Simulation summary

crystal & space group & system & theory & remark & result \\
\hline
AsFeMn2 & F-43m & - & r2SCAN & doubtful & electronic DOS in a window of about ±0.2 eV centered on the Fermi energy 0.433 states/eV per atom; mean Fermi velocity ⟨vF⟩ 2.742 10⁵ m/s; spin polarization around the Fermi energy 98.07 %; maximum local spin moment 3.004 Bohr magnetons \\
CSi7Sn2 & R3m & - & r2SCAN & - & electronic DOS in a window of about ±0.2 eV centered on the Fermi energy 0.097 states/eV per atom \\
scandium monotelluride(110) & P4/nmm & film 14.1 angstroms in thickness & BEEF-vdW & - & electronic DOS in a window of about ±0.2 eV centered on the Fermi energy 0.661 states/eV per atom \\
Nb5W2(100) & I4/mmm & film 6.4 angstroms in thickness & optPBE-vdW & - & electronic DOS in a window of about ±0.2 eV centered on the Fermi energy 1.212 states/eV per atom \\
BaIrPdIn2 & P4/nmm & (100) surface, 9.3 Å film & r2SCAN & - & electronic DOS in a window of about ±0.2 eV centered on the Fermi energy 0.541 states/eV per atom \\
CuRh3Sc4(110) & P4/mmm & film 6.7 angstroms in thickness & HSE06 & doubtful & electronic DOS in a window of about ±0.2 eV centered on the Fermi energy 0.433 states/eV per atom \\
CGaHf2 & R-3m & - & PBEsol & - & electronic DOS in a window of about ±0.2 eV centered on the Fermi energy 0.279 states/eV per atom; mean Fermi velocity ⟨vF⟩ 6.294 10⁵ m/s; arithmetic mean of the Voigt and Reuss shear moduli 100.2 GPa; E_VRH 245.0 GPa; elastic stiffness constant C11 315.0 GPa; elastic stiffness constant C12 70.32 GPa \\
BiCoLa3(100) & I4/mcm & film 3.7 angstroms in thickness & r2SCAN & doubtful & electronic DOS in a window of about ±0.2 eV centered on the Fermi energy 0.630 states/eV per atom \\
In2IrSr(001) & Cmcm & film 8.0 angstroms in thickness & r2SCAN+SOC & - & electronic DOS in a window of about ±0.2 eV centered on the Fermi energy 0.521 states/eV per atom \\
Ag5BiMg4(110) & P4/mmm & film 7.1 angstroms in thickness & r2SCAN & - & electronic DOS in a window of about ±0.2 eV centered on the Fermi energy 0.350 states/eV per atom \\
Ca2Ni(010) & Pnma & film 5.9 angstroms in thickness & r2SCAN & doubtful & electronic DOS in a window of about ±0.2 eV centered on the Fermi energy 0.557 states/eV per atom \\
Cr2FeSe4(110) & C2/m & film 17.0 angstroms in thickness & r2SCAN & - & electronic DOS in a window of about ±0.2 eV centered on the Fermi energy 0.398 states/eV per atom; spin polarization around the Fermi energy 20.16 %; maximum local spin moment 3.272 Bohr magnetons \\
NTiZr(001) & C2/m & film 19.7 angstroms in thickness & HSE12s & - & electronic DOS in a window of about ±0.2 eV centered on the Fermi energy 0.602 states/eV per atom \\
HfAu5 & Cmmm & - & PBEsol & - & electronic DOS in a window of about ±0.2 eV centered on the Fermi energy 0.456 states/eV per atom; arithmetic mean of the Voigt and Reuss shear moduli 35.66 GPa; E_VRH 99.91 GPa; Poisson's ratio from the Hill-averaged bulk and shear moduli 0.401; vL (polycrystal) 3.427 km s⁻¹; transverse elastic wave velocity in the polycrystal 1.395 km s⁻¹ \\
Al3Cu3Pt4 & P3m1 & - & HSEsol & - & electronic DOS in a window of about ±0.2 eV centered on the Fermi energy 0.290 states/eV per atom \\
Ni2ScZn(110) & P4/mmm & film 6.6 angstroms in thickness & LDA & doubtful & electronic DOS in a window of about ±0.2 eV centered on the Fermi energy 0.408 states/eV per atom \\
CaHg2(11-20) & P6/mmm & film 9.8 angstroms in thickness & r2SCAN+D3(BJ)-ATM+SOC & doubtful & electronic DOS in a window of about ±0.2 eV centered on the Fermi energy 0.630 states/eV per atom \\
ScSiSm & I4/mmm & - & HSE12s & - & electronic DOS in a window of about ±0.2 eV centered on the Fermi energy 0.179 states/eV per atom; spin polarization around the Fermi energy 32.27 %; maximum local spin moment 5.906 Bohr magnetons \\
HfZrCS & R3m & (11-20) surface, 8.4 Å film & r2SCAN+rVV10 & - & electronic DOS in a window of about ±0.2 eV centered on the Fermi energy 0.379 states/eV per atom \\
GeYZr(100) & P4/nmm & film 4.1 angstroms in thickness & vdW-DF-cx & - & electronic DOS in a window of about ±0.2 eV centered on the Fermi energy 1.549 states/eV per atom \\
NbPd & - & thin film exposing the (101) face, parent-cubic {111} orientation, with a thickness of about 9 Å & LDA & - & electronic DOS in a window of about ±0.2 eV centered on the Fermi energy 0.987 states/eV per atom \\
Hf3Ge2 & P4/mbm & (101) surface, 8.1 Å film & r2SCAN & - & electronic DOS in a window of about ±0.2 eV centered on the Fermi energy 0.709 states/eV per atom \\
LaScRhSi2 & I-4m2 & (100) surface, 4.2 Å film & TASK & doubtful & electronic DOS in a window of about ±0.2 eV centered on the Fermi energy 0.525 states/eV per atom \\
Hf2N4NbZr(100) & I-4m2 & film 9.0 angstroms in thickness & HSEsol & - & electronic DOS in a window of about ±0.2 eV centered on the Fermi energy 0.238 states/eV per atom \\
MgMoTi2(110) & P4/mmm & film 9.1 angstroms in thickness & optPBE-vdW & - & electronic DOS in a window of about ±0.2 eV centered on the Fermi energy 1.278 states/eV per atom \\
MgNiSc & P-62m & - & optPBE-vdW & - & electronic DOS in a window of about ±0.2 eV centered on the Fermi energy 0.947 states/eV per atom \\
Ge2Ni2Pd(010) & Pm & film 5.5 angstroms in thickness & r2SCAN+rVV10 & - & electronic DOS in a window of about ±0.2 eV centered on the Fermi energy 0.621 states/eV per atom \\
PPtRu & - & thin film exposing the (110) face, thickness: approx. 8 Å & r2SCAN & - & electronic DOS in a window of about ±0.2 eV centered on the Fermi energy 0.487 states/eV per atom \\
TiTa4Mo5 & P4/mmm & - & optPBE-vdW & - & electronic DOS in a window of about ±0.2 eV centered on the Fermi energy 0.882 states/eV per atom \\
ordered Ta1.5Nb0.5Mn & - & thin film exposing the (110) face, approx. thickness: 9 Å, orientation: {110} (parent cubic basis), substitution: Re for outermost Mn & vdW-DF3-opt1 & - & electronic DOS in a window of about ±0.2 eV centered on the Fermi energy 0.899 states/eV per atom \\
Au6CrPd2 & C2/m & - & PBEsol & not the ground state & electronic DOS in a window of about ±0.2 eV centered on the Fermi energy 0.495 states/eV per atom; spin polarization around the Fermi energy 30.49 %; arithmetic mean of the Voigt and Reuss shear moduli 43.94 GPa; E_VRH 121.7 GPa; maximum local spin moment 3.438 Bohr magnetons; Poisson's ratio from the Hill-averaged bulk and shear moduli 0.384 \\
Mo2BC & Cmcm & (001) surface, 9.1 Å film & r2SCAN+SOC & - & electronic DOS in a window of about ±0.2 eV centered on the Fermi energy 0.485 states/eV per atom \\